Simulation summary

Compound & Space group & Theory & Remark & net magnetization [μ_B/atom] \\
\hline
N1 O2 Sm1 Ti1 & Pc, monoclinic & r2SCANh & 4f moments left out & 0.0 \\